Calculated properties

[SevenNet-l3i5 (machine-learned potential)] SSe2TeZn4 [Pm], (1+1) SL: formation energy = -0.64 eV per atom
[r2SCAN] MoP2Sb2W [Cm]: formation energy = -0.07 eV per atom
[PBE] CuGeLi2 [F-43m]: formation energy = -0.33 eV per atom
[PET-OMat-S (machine-learned potential)] CoGe2NiSi2 [P4/mmm], (2+2) SL: formation energy = -0.28 eV per atom
[PET-OMat-S (machine-learned potential)] AsBrCaMg [Pmm2]: formation energy = -1.08 eV per atom
[PBE+D3(BJ)] NbS2, two-dimensional crystal: formation energy = -1.08 eV per atom
[LDA] CoFe2Ni2 [Cm] (remark: doubtful: it includes the strain energy of another functional's geometry): formation energy = 0.07 eV per atom
[rev-vdW-DF2] Ge3S2SeSnTe [Pm], (1+1) SL: formation energy = -0.31 eV per atom